Calculated properties

formula & symmetry & case & method & result & lab value \\
\hline
LiTiCo$_{6}$C$_{2}$ & P4/mmm, No. 123 & - & DFT-PBEsol & density of states within about 0.2 eV of the Fermi energy 0.639 states/eV per atom; spin polarization near E$_{F}$ -45.98 %; maximum local spin moment 0.521 Bohr magnetons; VRH shear modulus G 108.0 GPa; VRH-averaged elastic modulus E 279.3 GPa; single-crystal elastic constant C11 466.1 GPa & - \\
ThFe$_{2}$ & Fd-3m, No. 227 & at 9 GPa & DFT-r2SCAN & lattice constant a 7.282 Å; theoretical density 11.83 g/cm3; nearest-neighbor distance averaged over all atoms 2.723 Å; minimum first-shell distance around Fe 2.575 Å; longest Fe bond length in the first coordination shell 2.575 Å; change in cell volume -7.716 % & - \\
Ti3C2Ge & P63/mmc & - & PW91 & calculated band-gap energy 0.00 eV & band gap 0 eV (MAX phase, a metal, no gap) \\
LiNbO$_{3}$ & R-3c, No. 167 & at 12 GPa & HSE06@PBE & calculated E$_{g}$^dir 4.753 eV & LiNbO3 (R3c) at ambient pressure: smallest direct gap 3.9 eV (single crystal, 298 K, direct transition) \\